First-principles data

crystal	case	theory	remark	result
amorphous InGaZnO4 cooled from the melt at 270 K/ps	In atom (bonded to 6 O; 3.73 Å from the defect) at an O vacancy holding one H (charge +1; as H on metal; the missing O was bonded to 2 In and 2 Ga; nearest metals Ga at 1.9 Å, In at 2.2 Å, Ga at 2.6 Å, In at 2.8 Å and In at 3.5 Å)	r²SCAN	such values missed their lab check, which had only other elements; a learned potential made the glass; the sign means little, as η is near 1	¹¹⁵In nuclear quadrupole coupling constant (C_Q) -245 MHz; electric-field-gradient (EFG) asymmetry η 0.99
wurtzite Al0.75Sc0.25N with Hf on 2.08% of the cation sites and C on 2.08% of the anion sites	stress-free, one quasi-random Al35Sc12HfCN47 cell	HSE	-	piezoelectrically stiffened longitudinal sound velocity along the c axis 8.95 km/s
splitting of the Si–Cl bond in Si(SiH3)3–Cl (a cluster mimicking Si after halogen-based etching) on reaction with H3PO4 under aqueous conditions	microsolvated by 3 extra waters, 1 mol/L etchant, associative route	r2SCAN-D4/SMD//B3LYP-D4	this method missed its lab check; rough, as its top isn't a saddle	ΔG‡(25 °C, largest rise from reactants or any earlier minimum) 70.6 kJ mol⁻¹; log10 of the reaction rate per bond in 1/s from the Eyring equation at 25 °C with 1 M etchant 0.4
amorphous HfO2 with an amorphous La2O3 overlayer	Hf atom (bonded to 8 O at 2.11 to 2.49 Å; 4.4 Å into the amorphous HfO2 from the interface) in a stack	PBEsol ΔSCF on HSE06 geometries	atoms' shifts narrowly missed their lab check; one small model of the interface; the frozen core made Hf's shifts 21% too large in test molecules	Hf 4f binding energy shift relative to the average inside the amorphous HfO2 0.27 eV; Hf 4f XPS shift (initial-state part, referenced to the average peak position inside the amorphous HfO2 film) 0.32 eV; final-state term of ΔEB(Hf 4f) relative to the mean line inside the a-HfO2 -0.05 eV
methylated a-SiO2 representing SiOCH, with surface densities of 2.8 nm⁻² for Si-CH3 and 1.4 nm⁻² for OH	reaction O-H* + Ru(EtCp)(NC4H4) → O-Ru(EtCp)* + pyrrole (Ru(EtCp)(NC4H4) = (ethylcyclopentadienyl)(pyrrolyl)ruthenium), surface cell area 1.45 nm²	HSE06-D3(BJ)//r2SCAN+rVV10	not checked against measurements; one patch of a glass that a learned potential made; the slab may have a lower form	reaction energy from the separated reactants to the adsorbed products -0.19 eV; reaction energy between isolated reactants and isolated products 1.01 eV; desorption energy E_des of the gas-phase product 1.19 eV
gaseous RuHF3	name: trifluorohydridoruthenium	B2GP-PLYP-D3(BJ)//ωB97X-D3(BJ)	not checked against measurements	anion vertical electron detachment energy (VEDE) 4.07 eV
amorphous In-Ga oxide (In:Ga = 2:1)	O atom (bonded to 3 Ga; to 1 In and 2 Ga without the defect; 3.23 Å from the defect) at interstitial H (charge +1; as a hydroxyl; nearest metals Ga at 2.3 Å, Ga at 2.5 Å, In at 2.7 Å, In at 3.1 Å and In at 3.3 Å)	LAK on r2SCAN geometries	such values missed their lab check; a learned potential made the glass; includes a lasting rearrangement of the glass	¹⁷O quadrupole coupling constant (C_Q) 5.11 MHz
Al-doped, O-deficient tetragonal ZrO2 (P42/nmc) with Al on 6.25% of cation sites and compensating vacancies on 1.56% of O sites	σ = 0, single SQS configuration, Zr30Al2O63	r2SCAN+rVV10	not checked against measurements	smallest pseudocubic lattice constant 5.064 angstrom; intermediate pseudo-cubic cell parameter 5.065 angstrom; length of the longest pseudocubic cell edge 5.192 angstrom
Σ3 [1-10] (55-1)/(117) ATGB in rocksalt TiN	-	r²SCAN	not checked against measurements	bulk cleavage energy on the grain boundary planes 5.04 J/m²
gas-phase silylation Co(tmeda)Cl2 + SiH4 → Co(tmeda)(SiH3)Cl + HCl	tmeda: tetramethylethylenediamine	PBE0-D3(BJ)//ωB97X-D3(BJ)	not checked against measurements	enthalpy of reaction at 298 K 140.7 kJ mol⁻¹
Rh(CH2CHCCH2)/Rh(211)	-	rev-vdW-DF2	-	Bader net charge Q_ads -0.10 e; Δφ on adsorption at 1.07 nm² per adsorbate -0.51 eV; largest harmonic frequency of the adsorbed species 3096 cm⁻¹
pristine Ru(0001)	reaction Ru(EtCp)(NC4H4) → C11H12NRu* + H* (by C-H scission; Ru(EtCp)(NC4H4) = (ethylcyclopentadienyl)(pyrrolyl)ruthenium) at a full inhibitor layer of acetylacetone (enol) (bound by Hacac → C5H7O2* + ½ H2; 2.5 per nm²), in-plane cell area 1.57 nm², pressure of the gas 10 Pa	transition-state theory on rev-vdW-DF2//r2SCAN+rVV10	not checked against measurements; a spectator ligand has slipped on or left its metal; an unconfirmed saddle; assumes that the H is carried off; other bonds change too; the inhibitors move aside, over an unknown barrier; the top may be a constrained point on the way into the layer; with estimated vibrations	common logarithm of the net per-site reaction rate in s⁻¹ at 150 °C, competition from other reactions ignored -14.9; common logarithm of the net per-site reaction rate in s⁻¹ at 250 °C, competition from other reactions ignored -12.3; common logarithm of the net per-site reaction rate in s⁻¹ at 350 °C, competition from other reactions ignored -10.5